## RbAgS [P-6m2]
PBEsol results
lowest ω_opt(Γ) (< 0 if imaginary): 76.98 cm-1

## SrRhP [P63/mmc]
vdW-DF3-opt2 results
ΔEf: -0.95 eV/atom

## Mo1 S4 Zr1 [#6]
r2SCAN+D3(BJ) results
volume per atom: 19.8 Å3/atom

## Cd1 Mo1 Ti2 [#123], lattice fixed to that of MgTi2Mo
r²SCAN results
mean density of states in a window of roughly ±0.2 eV centred on EF: 0.925 states/eV per atom
mean Fermi speed: 2.926 10⁵ m/s
free-carrier plasma energy averaged over all directions: 3.833 eV
ħω_p,ab: 3.833 eV
product of resistivity and electron mean free path, averaged over directions: 11.57 10⁻¹⁶ Ω m²
ρλ perpendicular to the c-axis: 11.30 10⁻¹⁶ Ω m²

## scheelite calcium tungstate, P = 3 GPa
r2SCANh results
calculated band gap: 5.39 eV

## Al1 Cu1 Ni1 Zr1 [#187]
r²SCAN results
mean density of states in a window of roughly ±0.2 eV centred on EF: 0.573 states/eV per atom
energy difference ΔE with respect to the F-43m phase: 3.78 meV atom⁻¹

## Bi1 Cs1 H1 In1 [#156]
PBEsol results
remark: without LO-TO splitting
highest-frequency Γ mode without LO–TO splitting: 1383 cm-1

## Ba1 Bi1 Li2 P1 [#107]
PBEsol results
mean density of states in a window of roughly ±0.2 eV centred on EF: 0.206 states/eV per atom
arithmetic mean of the Voigt and Reuss shear moduli: 28.66 GPa
aggregate Young's modulus Y (VRH): 68.19 GPa
elastic stiffness constant C11: 82.58 GPa
elastic stiffness constant C12: 14.81 GPa
elastic stiffness constant C13: 20.60 GPa

## Y2SSe2 [C2/m]
r²SCAN results
lowest ω_opt(Γ) (< 0 if imaginary): 76.60 cm-1
average κL at 300 K: 3.575 W/mK
mean phonon thermal conductivity κph at 300 K, excluding phonon-isotope scattering: 3.612 W/mK

## O8 Pb2 Si1 Sn1 [#65]
evGW@r2SCAN results
calculated Eg (direct): 0.730 eV

## ordered GaSe1.75S0.25 [#1]
MS0 results
me*: 0.26 m₀

## Ga1 In3 Pd4 Sn4 [#215]
r²SCAN results
ΔEf: -0.42 eV/atom

## Cd3 Mg2 S4 Te1 [#160]
r²SCAN results
mh* (harmonic average over directions): 0.492 m₀

## Sc2HfWO [P4/mmm]
r²SCAN results
mean density of states in a window of roughly ±0.2 eV centred on EF: 0.517 states/eV per atom

## SrSnP2O8 [C2/m]
r2SCAN+D3(BJ)-ATM results
ΔEf: -2.61 eV/atom

## Ge1 Li1 Ni1 Sc1 [#216]
PBEsol results
remark: doubtful
direction-averaged optical dielectric constant: 20.63
zero-frequency electronic refractive index (directional average): 4.542

## Al2 Co3 V1 [#123], uniaxially strained by +2.4% along [001]
HISS results
net magnetization: 0.61 Bohr magnetons per atom

## NiSi2 [Fm-3m]
optB86b-vdW results
lowest ω_opt(Γ) (< 0 if imaginary): 298.4 cm-1

## BaSr3Hf4O12 [P4/mmm], on the lattice of BaSr3Ti4O12
r²SCAN results
mean nearest-neighbour distance: 2.121 Å
mean distance d_avg of the 6 nearest atoms from the Hf site: 1.965 Å

## La5 Mo2 O12 Y1 [#1]
PBEsol+DMFT results
remark: not the ground state
largest paramagnetic-state d-shell local moment at long times: 2.791 μB
largest instantaneous d-shell magnetic moment: 2.957 μB

## In2 Te1 [#164]
HSE12s results
mean density of states in a window of roughly ±0.2 eV centred on EF: 0.289 states/eV per atom
mean Fermi speed: 8.289 10⁵ m/s

## Ag4 Hg1 [#71]
LDA results
mean density of states in a window of roughly ±0.2 eV centred on EF: 0.275 states/eV per atom

## La1 Se4 Y1 [#12]
MS1 results
remark: doubtful
mh* (harmonic average over directions): 0.983 m₀

## Cu2 Ge1 Pd3 [#65], uniaxially strained by -3% along [010]
r2SCAN+SOC results
volume per atom: 13.6 Å3/atom